Computed values

1. TlSc11Al12N24 (Pm, no. 6), (10-1) slab: DFT-r2SCAN surface energy 1.80 J/m²
2. Fe2O2(TeO3) (P21/c, no. 14), (11-1) slab: r2SCAN+U surface energy 0.76 J/m²
3. YNi2Si (Pnma, no. 62), (110) slab, treated as non-magnetic: DFT-PBEsol surface energy 1.74 J/m²
4. LiBiMgO4 (Imma, no. 74), (211) slab: DFT-r2SCAN surface energy 0.96 J/m²